Computed values

ωB97X-D3(BJ) predicts that the product complex of the gas-phase protolysis MnCp2 + HI → MnCpI + CpH (sextet) has a length of the Mn–C bond that is cleaved in the reaction of 2.68 Å, a manganese-carbon bond order from Mayer analysis for the bond that the reaction breaks of 0.31, a length of the H–I bond that is cleaved in the reaction of 5.38 Å, a hydrogen-iodine bond order from Mayer analysis for the bond that the reaction breaks of 0.00, a distance between the Mn and I atoms that become bonded in the reaction of 2.57 Å and a Mn-I Mayer bond order (bond formed by the reaction) of 0.98.